Simulation summary

At the DFT-HSE06 level, a nanosheet of zirconium tin sulfide ZrSn3S8 shows a valence band maximum below the vacuum level of 7.30 eV.
According to DFT-PBE, a sheet of CdCl2 has a valence band maximum below the vacuum level of 8.04 eV.
At the DFT-r2SCAN level, a nanosheet of germanium(II) selenide shows a valence band maximum below the vacuum level of 4.29 eV.
At the DFT-HSE06 level, a sheet of ScTeCl (+2.4% uniaxial strain in its plane, at right angles to a shortest lattice vector) shows a valence band maximum below the vacuum level of 7.51 eV.
At the PBE0@PBE level, a nanosheet of indium trichloride shows a valence band maximum below the vacuum level of 9.57 eV.
According to HSEsol, a nanosheet of SnGeSSe (under an in-plane biaxial strain of +4%) (remark: doubtful: the k-points may have missed a band edge, or a crossing of bands) has a valence band maximum below the vacuum level of 5.56 eV.
At the DFT-HSE06 level, a sheet of GaP shows a valence band maximum below the vacuum level of 5.81 eV.
At the DFT-HSE06 level, a nanosheet of TiSnTeSSe2 (remark: doubtful: the step to a band edge, which was taken from another method's bands, may not hold here) shows a valence band maximum below the vacuum level of 5.89 eV.
At the DFT-r2SCAN level, a sheet of BN shows a valence band maximum below the vacuum level of 6.04 eV.
According to DFT (LDA), a sheet of Ga2TeSe (remark: doubtful) has a valence band maximum below the vacuum level of 5.36 eV.
At the DFT-PBEsol level, a nanosheet of SnPtS3Se (remark: doubtful) shows a valence band maximum below the vacuum level of 6.21 eV.
At the DFT-PBEsol level, a nanosheet of TiPt2S2Se4 (uniaxial ε = -2% along the shortest lattice translation) (remark: doubtful) shows a valence band maximum below the vacuum level of 5.32 eV.